Simulation summary

Calculations on a surface Ti atom (bonded to 3 O and 3 N; 1.1 Å below the surface's top heavy atom; one of 12 alike) of TiN(111), with a full layer of O in the places of the next N, and H on one O in three with PBEsol ΔSCF on r²SCAN+rVV10 geometries (remark: its lab check passed, but had no case like this; an idealized termination) yield a Ti 2p3/2 BE shift from the substrate signal of 0.27 eV.
With r²SCAN ΔSCF on r²SCAN+rVV10 geometries, we obtain for a surface Ti atom (bonded to 2 H and 8 Si, and to B of the adsorbate; 0.1 Å above the adsorbate-free surface's top heavy atom) beside reacted B2H6 (rearranged) on pristine C54 TiSi2(001) (adsorption density 0.64 nm⁻²) (remark: its lab check passed, but had no case like this; the thin slab distorts; the surface is metastable, as it has a lower form; other products may be lower) a Ti 2p3/2 BE shift from the substrate signal of 0.78 eV, an initial-state component of the Ti 2p3/2 binding energy shift with respect to the substrate line of 1.13 eV and a ΔBE_final(Ti 2p3/2) vs. substrate peak of -0.35 eV.
Calculations on a surface Ti atom (bonded to 6 O; 2.3 Å below the surface's top heavy atom) of chlorinated rutile TiO2(110), with 2.6 terminal Cl and 2.6 bridging Cl per nm² with r²SCAN ΔSCF on r²SCAN+rVV10 geometries (remark: its lab check passed, but had no case like this; the substrate's Ti line converged slowly; less sure for a transition metal in a compound) yield a Ti 2p3/2 BE shift from the substrate signal of -0.45 eV, an initial-state component of the Ti 2p3/2 binding energy shift with respect to the substrate line of -0.71 eV and a ΔBE_final(Ti 2p3/2) vs. substrate peak of 0.26 eV.
With HSE06 ΔSCF on r²SCAN+rVV10 geometries, we obtain for a Ti atom (bonded to 4 N, and to 2 Si of the surface) of intact adsorbed Ti(NMe2)4 on bare Si(100), with buckled dimers (p(2×2)) (coverage 0.85 per nm²) (remark: not checked against measurements; partly dissociated, with a bond stretched by over 18%; less sure, as electrons probably drifted into a level that the hole pulls down; less sure for a transition metal in a compound) a core-level Ti 2p3/2 binding-energy shift (relative to Ti bonded to 4 N in gaseous Ti(NMe2)4) of 0.05 eV.